Computed values

1. Ni2Ge (P4/nmm), -2% biaxial strain in the (001) plane: r2SCAN (remark: doubtful: the average over energy may be far from the value at the Fermi level itself, and can even change the other way) density of states within about 0.2 eV of the Fermi level 0.262 states/eV per atom
2. Pt₅IrMo₂ (No. 38), ε_biax = +2% in the (001) plane: PBEsol volume 15.2 Å³/atom
3. Ruddlesden-Popper Zr₃Ba₄S₁₀ (No. 139), -1.5% uniaxial deformation along [110]: HSE06 computed band gap 1.17 eV
4. Cu₂PdSi (No. 38): r2SCAN density 8.519 g/cm³, mean distance to the nearest neighbour 2.445 Å, lattice constant a 3.852 Å, lattice constant b 2.751 Å, lattice constant c 9.623 Å, shortest distance from Pd to another atom 2.529 Å
5. Co₆TaMg (No. 123): EAM (force field) bulk modulus 173 GPa
6. C3H6CrN2O6 (P21/m), -2.25% biaxial strain in the (001) plane: HSE06 computed smallest direct gap 2.844 eV
7. TaHf2S4Se2 (P3m1): r2SCAN+D3(BJ) (remark: doubtful: it includes the strain energy of another functional's geometry) energy of formation -1.41 eV/atom
8. MoTa₂O₈ (No. 35), ε_biax = +2.4% in the (100) plane: r2SCAN (remark: doubtful) mean electron mass 3.63 m_e
9. C6H4Te4 (P21/c): rVV10 shear modulus (Hill average) 5.64 GPa, Young's modulus (Hill average) 14.81 GPa, highest zone-centre vibration of the computed cell 3074 cm⁻¹, Poisson's ratio (Hill average) 0.313
10. ZnLi₂GeS₄ (No. 39): PBEsol (remark: doubtful) mean electron mass 0.76 m_e
11. ScIn3AlN5 (Imm2), +2% biaxial strain in the (001) plane: PBEsol energy relative to the unstrained cell 4.343 meV/atom, mean in-plane stress, positive in tension 2.401 GPa
12. FeMn₃Ti₄ (No. 123), (100)-plane biaxial strain: +3%, cell clamped out of plane: r2SCAN-L density of states within about 0.2 eV of the Fermi level 1.090 states/eV per atom
13. C₁₀H₈N₂S₂ (No. 14): GW (G0W0@r2SCAN) computed band gap 4.92 eV
14. Fe₆NbGe₄Si₂ (No. 191): HSE06 computed band gap 0.00 eV
15. Ir₆AgRh (No. 123): r2SCAN density 19.60 g/cm³, mean distance to the nearest neighbour 2.700 Å, lattice constant a 3.869 Å, lattice constant c 7.722 Å, mean distance from the Rh site to its 12 nearest neighbours 2.704 Å
16. Al₃CuAg₂ (No. 123): optB88-vdW density of states within about 0.2 eV of the Fermi level 0.362 states/eV per atom
17. Al₂NiCr (No. 123): PBEsol bulk modulus 150 GPa
18. Pd₃ZrSi₅ (No. 44): mBEEF energy of formation -0.30 eV/atom
19. CmO₂ (No. 225), ε_biax = -1% in the (111) plane: HSE06 largest spin moment on one atom 6.046 μB
20. NbGaBa₂O₆ (No. 123), -2.4% uniaxial deformation along [100]: HSE06 volume 13.1 Å³/atom
21. YGdSb₂ (No. 166), same cell size and shape as GdYAs₂: PBEsol mean distance to the nearest neighbour 2.887 Å, mean distance from the Sb site to its 6 nearest neighbours 2.889 Å
22. C₄H₁₂Sn (No. 62): HSE06+D3(BJ) (remark: doubtful) hole mass (harmonic mean over directions) 5.417 m_e
23. Mg₂Cd₃Se₃Te₂ (No. 160), under 4 GPa: r2SCAN lattice constant a 3.992 Å, lattice constant c 49.47 Å, density 6.405 g/cm³, mean distance to the nearest neighbour 2.806 Å, mean distance from the Mg site to its 6 nearest neighbours 2.777 Å
24. Pt₂SnHfS₈ (No. 10), ε_biax = -2% in the (001) plane: HISS+SOC computed smallest direct gap 2.219 eV
25. Be₃CdS₃Se (No. 38): PBEsol volume 17.4 Å³/atom
26. NiCoCl₆ (No. 162): LDA spin polarisation near the Fermi level 90.55 %, largest spin moment on one atom 0.704 μB
27. Pt₂Ge₃Se₅ (No. 166), under 6 GPa: r2SCAN volume 18.7 Å³/atom
28. HgCd3S3Te (P3m1): r2SCAN elastic constant C44 12.38 GPa, Poisson's ratio (Hill average) 0.371, longitudinal speed of sound in a polycrystal 3.591 km/s, transverse speed of sound in a polycrystal 1.625 km/s, elastic Debye temperature 179.8 K
29. AlIrO₄ (No. 109): PBEsol refractive index at 589 nm 2.250, refractive index at 193 nm 2.462
30. MgMnTeO6 (P312), at 8 GPa: PBEsol (remark: not the ground state) volume 10.2 Å³/atom
31. In2Ga3P4As (Cm), -2% uniaxial strain along [100]: GFN1-xTB (tight binding) energy relative to the unstrained cell 3.114 meV/atom, uniaxial stress, positive in tension -2.089 GPa
32. TaBiPb₂O₆ (No. 25): PET-OMat-S (machine-learned potential) (remark: without LO-TO splitting) top optical phonon 810 cm-1